First-principles data

crystal & symmetry & case & functional & remark & directional harmonic mean hole mass ⟨1/mh*⟩⁻¹ [mₑ] \\
\hline
Ti2N2O & Cc & -3.6% biaxial strain in the (001) plane & GGA-PBE & doubtful & 2.107 \\